First-principles data

With r²SCAN+rVV10, we obtain for K2MgSnS4 (C2) (no spin) a density of 2.67 g/cm³ and a cohesive energy of 3.67 eV/atom.

Calculations on Ca at the Sc position in Ga5 O12 Sc3 (Ia-3d) with r²SCAN, against HSE06's band edges yield a defect's donor level, below the conduction-band bottom of 4.53 eV, a defect's acceptor level, above the valence-band top of 1.00 eV and a defect's deepest level, from the nearer band edge of 1.00 eV.

With r2SCAN, we obtain for Li8 Mg48 O64 Sc7 Y1 (I4/mmm) a volume of 9.4 Å³ per atom.

With r²SCAN+rVV10, we obtain for C8 Ca1 F8 N8 S8 Sn7 (Cm) a volume of 19.1 Å³ per atom.